Simulation summary

Compound, Space group, Case, Method, Remark, Result
wurtzite AlN, -, "complex of aluminum-site germanium and aluminum-site titanium, charge -1, spin 1/2, about Cs symmetry, nucleus: N with 3 Al at 1.80 to 2.00 Å and 1 Ti at 1.88 Å, 1.88 Å from the atom with the most spin", DD-PBE0 on HSE06 geometries, -, ¹⁴N Fermi contact hyperfine constant -4.01 MHz; nitrogen-14 anisotropic hyperfine parameter (A∥ − a)/2 -0.40 MHz; e²Qq/h (¹⁴N) 1.06 MHz; Voronoi spin population of the atom -0.010 electrons
wet-etch reaction in which HF in water breaks the Si-Si bond of silicon modeled as a SiH(SiH3)2-SiH3 cluster, -, "1 further explicit water, etchant at 1 mol/L, associative path", r2SCAN-D4/SMD//B3LYP-D4, this method missed its lab check, "Gibbs free energy of association of the separated reactants into the reactant complex at 25 °C 26.4 kJ mol⁻¹; G(TS1) − G(separated reactants) for Si–F bond formation with H transfer at 25 °C 155.6 kJ mol⁻¹; G_rel of the intermediate (adduct, 25 °C, separated reactants as reference) 146.0 kJ mol⁻¹; relative Gibbs free energy of transition state 2 at 25 °C (Si–Si bond cleavage and H transfer, separated reactants taken as zero) 160.4 kJ mol⁻¹; product-complex free energy at 25 °C, referenced to the free reactants -30.5 kJ mol⁻¹"
α-Al2O3, R-3c, "complex of aluminum-site calcium and aluminum-site hafnium, charge -1, spin 1/2, about C3 symmetry, nucleus: Ca with 6 O at 2.09 to 2.29 Å, part of the defect, 2.83 Å from the atom with the most spin", DD-PBE0 on HSE06 geometries, the isotropic part lacks core polarization, A_iso(⁴³Ca) -3.53 MHz; anisotropic ⁴³Ca hyperfine constant b (A∥ = a + 2b) -0.71 MHz
amorphous In-Zn-O with In:Zn = 1:2, -, "O atom (bonded to 4 Zn; 3.61 Å from the defect) at interstitial H (charge -1; as H on metal; nearest metals Zn at 1.7 Å, Zn at 2.0 Å, In at 2.0 Å, In at 2.8 Å and Zn at 3.3 Å)", DFT (r2SCAN), such values missed their lab check; a learned potential made the glass; it may ionize in a larger cell; usually not the lowest form at this charge, C_Q(¹⁷O) 2.89 MHz; EFG asymmetry parameter η 0.86